Calculated properties

Q: What does ωB97X-D3(BJ) give for the vapor-phase protonolysis CpRh(η⁴-C4H6) + PH3 → Rh(CH2CHCHCH2)(PH2) + CpH?
A: The d(Rh–P) of the new bond in the first product is 2.22 Å, the Mayer bond index for the Rh-P bond formed in the first product is 1.13, the Hirshfeld charge of Rh in the first product is 0.23 e, the newly formed H–C bond distance in product 2 is 1.11 Å and the Mayer bond index for the H-C bond formed in the second product is 0.92.